With PBEsol ΔSCF on r2SCAN+rVV10 geometries, we obtain for a surface W atom (bonded to 10 W, and to Ti of the adsorbate; level with the adsorbate-free surface's top heavy atom; one of 2 alike) beside the adsorbed product of the step Ti(NMe2)3* → Ti(NMe2)2* + NMe2* (earlier: Ti(NMe2)4 dissociates at its bond to NMe2) on clean W(110) surface (coverage = 0.88/nm2) (remark: its lab check passed, but had no case like this; the product may have lower forms) a W 4f7/2 BE (vs. EF, one-point calibration to experiment) of 30.85 eV and a W 4f7/2 binding energy shift relative to the substrate peak of -0.54 eV.